Simulation summary

formula, space group, system, method, result
In3AlGaN2As3, Cm, "(010) surface, 7.8 Å film", HSE03, ionization potential 5.34 eV
BaO₆SrTi₂, I4mm, "Fe_Ti center, 1 out of 6", DFT (PBEsol), lattice constant a 5.535 Å; lattice constant c 7.819 Å; mean distance from the doped site to its 6 nearest neighbours 1.914 Å; change in volume per atom -2.187 %